Computed values

| Crystal | Space group | System | Method | Remark | Result |
|---|---|---|---|---|---|
| gas-phase reaction MoOF4 + (CH3)3CNH2 → MoO((CH3)3CNH)F3 + HF | - | - | ωB97M-V//ωB97X-D3(BJ) | this method missed its lab check on activation energies | enthalpy of the singlet transition state relative to the separated reactants at 298 K 20.3 kJ mol⁻¹ |
| bare Ru(0001) | - | surface Ru atom (bonded to 9 Ru, and to C and Hf of the adsorbate; 0.1 Å above the adsorbate-free surface's top heavy atom) beside intact adsorbed HfCp2Cl2, coverage 0.99 per nm² | r²SCAN+rVV10 | partly dissociated, with a bond stretched by over 18% | shortest Ru–Ru bond length 2.63 Å; maximum Ru–Ru bond length 2.76 Å; Ru(surface)-C(adsorbate) bond distance 2.21 Å; Ru(surface)-Hf(adsorbate) bond distance 3.01 Å |
| cubic zirconium(III) nitride | Fm-3m | C substituting for N at the cation-centred (111) coherent twin boundary | PBEsol on r²SCAN geometries | not checked against measurements; the reference site may not be converged | segregation energy at the site closest to the fault plane (negative = bound) 0.053 eV; segregation energy at the lowest-energy site near the fault (negative = bound) -0.037 eV |
| baddeleyite-type hafnium(IV) oxide | - | Sr–W defect pair (Sr_Hf–W_Hf), lowest-energy configuration for each charge state | r2SCAN | not checked against measurements | charge-state transition level (-/2-) referenced to the VBM 3.32 eV; d(ET − EV)/dp, -1/-2 level 30 meV/GPa; pressure coefficient of the (-1/-2) transition level relative to the conduction band, as depth below the CBM -25 meV/GPa |
| alpha-quartz germanium(IV) oxide | - | Sc on the Ge site | DD-RSH-CAM | this method missed its lab check on levels | PL band width W(300 K) for electron capture by the 0 state 0.82 eV |
| cubic diindium trioxide | - | Mo on the In site, charge +2, spin 1/2, on the In site with 6 O at a mean 2.19 Å, about C2 symmetry, nucleus: O with 1 Mo at 1.93 Å and 3 In at 2.29 to 2.36 Å, 1.93 Å from the atom with the most spin, mean of 2 alike | HSE06 | - | ¹⁷O Fermi contact term -2.92 MHz; A_dip(¹⁷O) (A∥ = A_iso + 2A_dip) -7.95 MHz; ¹⁷O quadrupole coupling constant 2.60 MHz; η_EFG 0.02; net unpaired spin inside the atomic Voronoi polyhedron 0.048 electrons; p-projected spin magnetization within the atom's PAW sphere 0.021 electrons |
| the reaction CH3OH* → CH2OH* + H* on Al-terminated NiAl(100) | - | - | RPBE//rev-vdW-DF2 | not checked against measurements | energy of reaction with all species adsorbed separately -0.46 eV |
| α-cristobalite SiO2(101) with 4.9 Q3 silanols (single Si-OH) per nm² | - | reaction O-Fe(C5H5)* + NH3 → O-Fe(NH2)* + CpH (co-reactant's ligand exchange; following O-H* + FeCp2 → O-Fe(C5H5)* + CpH; the grafted Fe is bonded to one O and one OH of the surface), in-plane supercell area 1.63 nm² | HSE06-D3(BJ)//r²SCAN+rVV10 | not checked against measurements | reactant adsorption energy (negative if bound) -0.97 eV; E(separated products) − E(separated reactants) 0.64 eV; reaction energy ΔE, separated reactants → separated products, at the most favorable site found 0.55 eV; energy change from separated reactants to products still adsorbed on the surface -0.19 eV; energy needed to release the adsorbed product into the gas phase 0.82 eV |
| asymmetric coincidence-site-lattice GB in bcc Mo, Σ = 75, 52.2°, (3 -4 0)/(2 -11 10), with S interstitial | - | rank 85 among 93 sites, lowest MLIP energy first, solute density 0.67 nm⁻² | LAK + Landauer transport | the same calculation in r2SCAN missed its lab check on pure metals' clean boundaries; the solute changed the boundary's structure | excess specific resistance relative to the clean boundary 0.111 fΩ m²; specific resistance (resistance × area) 1.11 fΩ m²; average electron reflection coefficient, incident from the (3 -4 0) grain 56.1 %; average electron reflection coefficient, incident from the (2 -11 10) grain 55.4 %; Landauer–Büttiker conductance per unit area 0.5025 ×10¹⁵ S/m² |
| amorphous indium zinc oxide with an atomic In:Zn ratio of 1:1 | - | Zn atom (bonded to 4 O; 3.92 Å from the defect) at interstitial H (charge -1; as a hydroxyl; nearest metals In at 2.5 Å, In at 2.7 Å, In at 2.8 Å, In at 2.8 Å and In at 3.1 Å) | LAK on r²SCAN geometries | such values missed their lab check; a learned potential made the glass; it may ionize in a larger cell; metals trap two of the electrons, and in HSE06 such forms are almost never as stable as charge +1 | nuclear quadrupole coupling constant C_Q of ⁶⁷Zn 12.0 MHz |
| PtI2* on Pt(111) | - | - | r²SCAN+rVV10//rev-vdW-DF2 | the same calculation in rev-vdW-DF2 missed its lab check on binding energies | ΔG of adsorption at 200 °C and a pressure of 10 Pa, harmonic adsorbate model -3.59 eV; ΔG of adsorption at 300 °C and a pressure of 10 Pa, harmonic adsorbate model -3.32 eV; ΔG of adsorption at 400 °C and a pressure of 10 Pa, harmonic adsorbate model -3.05 eV |
| aluminium nitride | - | Zn–H defect pair (Zn_Al–H_i), charge -1, spin 1/2, about Cs symmetry, nucleus: Zn with 4 N at 2.01 to 2.04 Å, part of the defect, 2.37 Å from the atom with the most spin | PBEsol on HSE06 geometries | this charge is never the stable one | ⁶⁷Zn quadrupolar coupling constant CQ -3.37 MHz; net unpaired spin inside the atomic Voronoi polyhedron 0.002 electrons |